Computed values

formula; symmetry; system; theory; remark; result
HgMoO4; C2/c; +2.4% biaxial strain in the (100) plane, other dimensions held; DFT (r2SCAN); -; "total energy per atom referenced to zero strain 6.708 meV per atom; mean in-plane stress σ_∥ (positive = tensile) 3.043 GPa"
rhombohedral BGaP2; R3m; +1% isotropic strain within the (0001) plane; DFT-LDA; -; "total energy per atom referenced to zero strain 2.322 meV per atom; mean in-plane stress σ_∥ (positive = tensile) 2.403 GPa"
rhombohedral As4Ga3In2N; R3m; +2% isotropic strain within the (0001) plane; DFT (PBEsol); -; "total energy per atom referenced to zero strain 7.713 meV per atom; mean in-plane stress σ_∥ (positive = tensile) 2.682 GPa"
hexagonal AlC2Ta3; P63/mmc; +1.5% [0001] uniaxial strain; PET-OMAD-S (machine-learned potential); -; "total energy per atom referenced to zero strain 2.347 meV per atom; longitudinal stress in uniaxial tension (+) or compression (−) 3.971 GPa"
orthorhombic Ge3SiTa4Ti4; Amm2; -2.4% isotropic strain within the (100) plane; MACE-MPA-0 (machine-learned potential); -; "total energy per atom referenced to zero strain 24.01 meV per atom; mean in-plane stress σ_∥ (positive = tensile) -9.806 GPa"
orthorhombic Au2CoCuSn2; Immm; uniaxial [100] strain of +1.5%, laterally clamped; PET-OMat-S (machine-learned potential); not the ground state; "total energy per atom referenced to zero strain 1.448 meV per atom; longitudinal stress in uniaxial tension (+) or compression (−) 1.668 GPa"
rhombohedral Al2In2PSb3; R3m; under biaxial strain of -3% in the (0001) plane, other dimensions fixed; hybrid DFT (HSE06); -; "total energy per atom referenced to zero strain 22.62 meV per atom; mean in-plane stress σ_∥ (positive = tensile) -4.337 GPa"
Al2AsSb; P-4m2; +2.4% biaxial strain in the (001) plane; SCAN+rVV10; -; "total energy per atom referenced to zero strain 9.035 meV per atom; mean in-plane stress σ_∥ (positive = tensile) 2.272 GPa"
Sc6WO12; R-3; +3.6% shear strain between [1-100] and [0001]; DFT (r2SCAN); -; "total energy per atom referenced to zero strain 4.594 meV per atom; τ_shear 3.611 GPa"
chalcostibite copper antimony disulphide; -; -2.4% isotropic strain within the (100) plane; DFT (PBEsol); -; "total energy per atom referenced to zero strain 10.37 meV per atom; mean in-plane stress σ_∥ (positive = tensile) -3.583 GPa"
hexagonal CaH6LuNa; P-6; -0.5% isotropic strain within the (0001) plane; DFT (PBEsol); -; "total energy per atom referenced to zero strain 0.190 meV per atom; mean in-plane stress σ_∥ (positive = tensile) -0.582 GPa"
ε-Cu3Sn; Pmmn; +4.5% [010]/[100] shear strain; MACE-MPA-0 (machine-learned potential); -; "total energy per atom referenced to zero strain 3.662 meV per atom; τ_shear 1.786 GPa"
monoclinic Ag2O4SiZn; Pc; -0.5% [001] uniaxial strain; DFT (PBEsol); -; "total energy per atom referenced to zero strain 0.045 meV per atom; longitudinal stress in uniaxial tension (+) or compression (−) -0.225 GPa"
cubic Ag3AsSe4; P-43m; -2.4% isotropic strain within the (111) plane; PET-OMAD-S (machine-learned potential); -; "total energy per atom referenced to zero strain 6.122 meV per atom; mean in-plane stress σ_∥ (positive = tensile) -1.561 GPa"
monoclinic NbO6SnTa; Cm; -1% isotropic strain within the (001) plane; DFT (r2SCAN); -; "total energy per atom referenced to zero strain 1.642 meV per atom; mean in-plane stress σ_∥ (positive = tensile) -1.736 GPa"
Ca4AsSbO; I4mm; +1.6% biaxial strain in the (100) plane; DFT-LDA; -; "total energy per atom referenced to zero strain 4.423 meV per atom; mean in-plane stress σ_∥ (positive = tensile) 1.873 GPa"
α-copper indium selenide; -; under biaxial strain of +2.4% in the (110) plane, other dimensions fixed; DFT (PBEsol); -; "total energy per atom referenced to zero strain 11.82 meV per atom; mean in-plane stress σ_∥ (positive = tensile) 3.114 GPa"
β-digallium triselenide; Cc; +1.5% isotropic strain within the (010) plane; DFT (r2SCAN); -; "total energy per atom referenced to zero strain 3.030 meV per atom; mean in-plane stress σ_∥ (positive = tensile) 1.246 GPa"
orthorhombic CdHg4Se3Te2; Imm2; under biaxial strain of +1.6% in the (001) plane, other dimensions fixed; hybrid DFT (HSE06); -; "total energy per atom referenced to zero strain 4.774 meV per atom; mean in-plane stress σ_∥ (positive = tensile) 1.448 GPa"
monoclinic SeTeZn2; Cm; under biaxial strain of +2.4% in the (001) plane, other dimensions fixed; DFT (PBEsol); doubtful; total energy per atom referenced to zero strain 7.924 meV per atom
ZrSn2S3Se3; P3m1; -0.75% uniaxial strain along [11-20]; rVV10; -; "total energy per atom referenced to zero strain 0.434 meV per atom; longitudinal stress in uniaxial tension (+) or compression (−) -0.744 GPa"
GaAl2As3; I-4m2; +2.4% biaxial strain in the (110) plane, other dimensions held; GFN1-xTB (tight binding); -; "total energy per atom referenced to zero strain 10.40 meV per atom; mean in-plane stress σ_∥ (positive = tensile) 2.905 GPa"
wurtzite cadmium(II) telluride; P63mc; under biaxial strain of +1.5% in the (11-20) plane, other dimensions fixed; DFT (PBEsol); -; "total energy per atom referenced to zero strain 4.291 meV per atom; mean in-plane stress σ_∥ (positive = tensile) 1.318 GPa"
orthorhombic Bi2NbTa; Pmm2; -2% isotropic strain within the (010) plane; PET-MAD-S 1.6 (machine-learned potential); -; "total energy per atom referenced to zero strain 9.303 meV per atom; mean in-plane stress σ_∥ (positive = tensile) -3.289 GPa"
tetragonal As4In2MgSn; I-42m; +1% isotropic strain within the (001) plane; DFT (r2SCAN); -; "total energy per atom referenced to zero strain 1.246 meV per atom; mean in-plane stress σ_∥ (positive = tensile) 0.704 GPa"
rhombohedral Ba2CaO3S3Zn3; R3; under biaxial strain of -4.5% in the (0001) plane, other dimensions fixed; DFT (PBEsol); -; "total energy per atom referenced to zero strain 46.31 meV per atom; mean in-plane stress σ_∥ (positive = tensile) -9.414 GPa"
tetragonal AlCuSe4Sn; I-4; -1% isotropic strain within the (001) plane; DFT (r2SCAN); -; "total energy per atom referenced to zero strain 0.855 meV per atom; mean in-plane stress σ_∥ (positive = tensile) -0.558 GPa"
tetragonal Ge2Si3Sn; I-4m2; uniaxial [001] strain of -3.6%, laterally clamped; PET-MAD-S 1.6 (machine-learned potential); -; "total energy per atom referenced to zero strain 10.66 meV per atom; longitudinal stress in uniaxial tension (+) or compression (−) -4.173 GPa"
montroydite (HgO); Pnma; +1.12% shear strain between [100] and [001]; r2SCAN+D3(BJ); -; "total energy per atom referenced to zero strain 0.072 meV per atom; τ_shear 0.130 GPa"
tetragonal Au4V; I4/mmm; -3% isotropic strain within the (001) plane; DFT (PBEsol); doubtful; total energy per atom referenced to zero strain 12.72 meV per atom
rhombohedral K3SeTaTe3; R3m; +2.4% [1-100] uniaxial strain; MACE-MPA-0 (machine-learned potential); -; "total energy per atom referenced to zero strain 0.782 meV per atom; longitudinal stress in uniaxial tension (+) or compression (−) 0.275 GPa"
Li2SnO3; Cmmm; -1.2% uniaxial strain along [100]; DFT (PBEsol); -; "total energy per atom referenced to zero strain 1.186 meV per atom; longitudinal stress in uniaxial tension (+) or compression (−) -3.086 GPa"